* GeSi3O8 (Pmmm), +0.75% shear strain between [001] and [100]: HSE06@PBE theoretical direct gap Eg,dir 5.978 eV
* SnSSe, sheet: TPSS theoretical direct gap Eg,dir 1.253 eV
* GeO2 (P63/mmc, no. 194): r²SCAN theoretical direct gap Eg,dir 3.648 eV [experimental value: GeO2 (rutile, P42/mnm): band gap = 4.68 eV]
* SrCaSn2O6 (P4/mmm): PW91 theoretical direct gap Eg,dir 2.130 eV